First-principles data

We ran DFT-r2SCAN on SrCa3Mn4O12 (space group Pm) and found that its magnetic moment is 0.6 μB/atom.